Crystal; Space group; System; Method; Remark; Isotropic ⁶⁹Ga hyperfine coupling a [MHz]; Axial ⁶⁹Ga hyperfine coupling b (A∥ = a + 2b) [MHz]
beta-Ga2O3; C2/m; C on O's site next to Sn on Ga's site, charge 0, spin 1/2, on the Ga site with 6 O at a mean 2.00 Å and the O site with 3 Ga at a mean 1.87 Å, about Cs symmetry, nucleus: Ga with 6 O at 1.95 to 2.11 Å, 3.36 Å from the atom with the most spin; HSE06; "this charge is never the stable one; the isotropic part lacks core polarization"; -8.08; 0.35
wurtzite GaN; P63mc, no. 186; Mn_Ga-Be_i, charge +1, spin 5/2, about Cs symmetry, nucleus: Ga with 4 N at 1.91 to 1.97 Å, 3.21 Å from the atom with the most spin; PBEsol on HSE06 geometries; the isotropic part lacks core polarization; 18.2; 1.05